Computed values

PET-OMAD-S (machine-learned potential) run on SrCuZnAs2 [C2] finished: polycrystalline transverse sound velocity = 1.924 km/s, Debye temperature from elastic constants = 237.7 K
PET-OMat-S (machine-learned potential) run on W2Mo2CrC5 [Cm] finished: polycrystalline transverse sound velocity = 4.622 km/s, Debye temperature from elastic constants = 704.8 K
r2SCAN run on CsMg3CdP3 [Pmm2] finished: polycrystalline transverse sound velocity = 2.518 km/s, Debye temperature from elastic constants = 282.6 K
rVV10 run on K2PdHg2Cl8 [C2/m] finished: polycrystalline transverse sound velocity = 1.432 km/s, Debye temperature from elastic constants = 160.5 K